Relaxed structures from a DFT study of AlI adsorbed on Al/Co-terminated CoAl(110) precovered with 6.6 O per nm²

They can include metastable forms and reference structures, such as a clean host or a free molecule. Learned potentials proposed many of the starting structures, and made any amorphous part.

A slab (Al33Co32IO6), relaxed in rev-vdW-DF2 with the first 32 atoms held:
72
Lattice="9.8332 0 0 -3.2777 9.2708 0 0 0 22.5" pbc="T T F"
Al 0 0 6
Co 2.458 0 6
Al 4.917 0 6
Co 7.375 0 6
Co -0.819 2.318 6
Al 1.639 2.318 6
Co 4.097 2.318 6
Al 6.555 2.318 6
Al -1.639 4.635 6
Co 0.819 4.635 6
Al 3.278 4.635 6
Co 5.736 4.635 6
Co -2.458 6.953 6
Al 0 6.953 6
Co 2.458 6.953 6
Al 4.917 6.953 6
Co 0.819 1.159 8.007
Al 3.278 1.159 8.007
Co 5.736 1.159 8.007
Al 8.194 1.159 8.007
Al 0 3.477 8.007
Co 2.458 3.477 8.007
Al 4.917 3.477 8.007
Co 7.375 3.477 8.007
Co -0.819 5.794 8.007
Al 1.639 5.794 8.007
Co 4.097 5.794 8.007
Al 6.555 5.794 8.007
Al -1.639 8.112 8.007
Co 0.819 8.112 8.007
Al 3.278 8.112 8.007
Co 5.736 8.112 8.007
Al 1.663 2.301 9.984
Co 4.117 2.299 10.046
Al 6.57 2.314 9.984
Co 9.009 2.322 10.006
Co 0.814 4.638 10.006
Al 3.285 4.618 9.973
Al 8.188 4.64 9.98
Al 0.008 6.94 9.984
Al 4.923 6.949 10.017
Co 2.461 6.959 10.013
Al -3.259 9.27 9.973
Co -0.795 9.259 10.046
Al 1.657 9.258 9.991
Co 4.092 9.266 10.013
Co 5.73 4.618 10.066
Co -2.444 6.965 10.066
Co 0.787 1.184 11.856
Co 5.73 1.187 11.851
Co 7.493 3.433 11.891
Co 2.425 3.498 11.856
Co -0.738 5.698 11.891
Co 4.044 5.729 11.889
Co 0.791 8.107 11.853
Co 5.779 8.184 11.889
Al 0.058 3.436 12.132
Al 6.444 5.873 12.136
Al 8.207 1.215 12.188
Al 1.59 5.761 12.19
Al 3.249 8.132 12.261
Al 3.196 1.216 12.434
Al 4.962 3.563 12.4
Al -1.706 8.041 12.398
O 2.865 6.605 13.149
O 4.561 9.003 13.15
O 4.638 1.987 13.201
O -0.328 8.87 13.199
O 6.389 4.338 13.335
O -1.96 6.437 13.335
Al 8.068 4.726 13.955
I -0.955 4.147 16.206

A slab (Al33Co32IO6), relaxed in rev-vdW-DF2 with the first 32 atoms held:
72
Lattice="9.8332 0 0 -3.2777 9.2708 0 0 0 22.5" pbc="T T F"
Al 0 0 6
Co 2.458 0 6
Al 4.917 0 6
Co 7.375 0 6
Co -0.819 2.318 6
Al 1.639 2.318 6
Co 4.097 2.318 6
Al 6.555 2.318 6
Al -1.639 4.635 6
Co 0.819 4.635 6
Al 3.278 4.635 6
Co 5.736 4.635 6
Co -2.458 6.953 6
Al 0 6.953 6
Co 2.458 6.953 6
Al 4.917 6.953 6
Co 0.819 1.159 8.007
Al 3.278 1.159 8.007
Co 5.736 1.159 8.007
Al 8.194 1.159 8.007
Al 0 3.477 8.007
Co 2.458 3.477 8.007
Al 4.917 3.477 8.007
Co 7.375 3.477 8.007
Co -0.819 5.794 8.007
Al 1.639 5.794 8.007
Co 4.097 5.794 8.007
Al 6.555 5.794 8.007
Al -1.639 8.112 8.007
Co 0.819 8.112 8.007
Al 3.278 8.112 8.007
Co 5.736 8.112 8.007
Al 0.002 6.959 9.918
Co 2.444 0.008 10.044
Al 4.893 0.003 10.017
Co 7.355 0.013 10.03
Al 9.817 0.001 10.004
Co -0.809 2.325 10.016
Al 1.638 2.311 9.985
Co 4.082 2.322 10.034
Al 6.544 2.325 9.988
Al -1.634 4.642 10
Co 0.829 4.619 10.029
Al 3.287 4.631 9.985
Co 2.462 6.94 10.011
Al 4.92 6.96 9.978
Co 5.735 4.636 10.063
Co 7.362 6.979 10.061
Co -0.787 5.944 11.813
Co 0.818 1.159 11.858
Co 5.748 1.18 11.911
Co 2.434 3.492 11.851
Co 7.356 3.47 11.886
Co 4.006 5.902 11.874
Co 0.756 7.979 11.857
Co 5.569 8.164 11.909
Al 3.158 8.159 12.117
Al 8.176 1.129 12.166
Al 6.662 5.749 12.169
Al 3.294 1.088 12.283
Al -0.035 3.549 12.263
Al 4.912 3.598 12.265
Al 1.66 5.83 12.286
Al -1.75 8.033 12.521
O 8.538 2.609 13.148
O 1.928 0.367 13.217
O 4.514 2.089 13.159
O 1.317 4.297 13.194
O 5.216 5.126 13.322
O 6.626 7.282 13.403
Al 4.944 6.834 13.958
I 4.05 7.33 16.198
